Computed values

TaNb2Co8Al (space group R3m), spins alternating (11-20) planes | WC | calculated band gap 0.0 eV
layered perovskite LaLiO₄Ti, at 9 GPa | HSE06 | calculated band gap 4.5 eV
KCN (potassium cyanide) (space group No. 9), at 2 GPa | HSE06 | calculated band gap 6.5 eV
Pb₅Si₅Sn₆ (space group No. 156) | HSE06 | calculated band gap 0.0 eV
W2CrSe4Te2 (space group P3m1), at 6 GPa | GW (G₀W₀@r2SCAN) | calculated band gap 0.7 eV
In₂MgO₆Sn (space group No. 164) | HSE06+D3 | calculated band gap 1.5 eV
AgScInAl (space group Pmmm), +1.5% uniaxial strain along [010] | PBEsol | calculated band gap 0.0 eV
BaHfAs2O8 (space group P-3m1) | DD-r2SCANH | calculated band gap 7.5 eV
Al₂SSeTe (space group No. 8), cell parameters taken from Ga₂SSeTe | PBEsol | calculated band gap 1.1 eV
Hf₂Se₁₀Sn₃ (space group No. 12), under biaxial strain of +1.5% in the (001) plane | r2SCAN+D3(BJ) (remark: doubtful: the gap is so narrow that the bands may be crossed or inverted) | calculated band gap 0.1 eV
C₈H₁₆N₂O₈S₂ (space group No. 2), at 2 GPa | HSE06+D3(BJ) | calculated band gap 4.6 eV
C₄H₂N₂O₄ (space group No. 14), at 3 GPa | HSE06+D3(BJ) | calculated band gap 3.7 eV
Al₃CuIn₂Se₈ (space group No. 81) | HSE12 | calculated band gap 2.0 eV
BaBiLaO₆Sr (space group No. 8), cell parameters taken from BaSrLaTaO₆ | HSE06 | calculated band gap 3.8 eV
ScPtCuAl (space group F-43m) | HSE06 | calculated band gap 0.0 eV
TaSiGe (space group P3112) | HSE06 | calculated band gap 0.0 eV [expt.: TaSiGe (phase not stated): band gap = 0 eV (metallic, no gap)]